| Formula | Symmetry | Functional | Result |
|---|---|---|---|
| monoclinic K$_{3}$La$_{2}$YSe$_{6}$ | C2/m | r2SCAN+rVV10 | a-axis hole effective mass 0.74 m_0; b-axis hole effective mass 0.75 m_0; effective mass of holes along c* 3.1 m_0 |
| monoclinic HfFe$_{5}$P$_{3}$ | P2$_{1}$/m | r²SCAN | N(E$_{F}$) including spin-orbit coupling 0.41 per eV per atom; cohesion energy calculated with SO coupling 4.92 eV/atom |